First-principles data

ordered BaPd₂PSb₀.₅As₀.₅ (space group No. 107) was studied in PBEsol, where its mixing enthalpy with respect to P4mm BaPd₂PAs and P4mm BaPd₂PSb equals 10.64 meV/atom.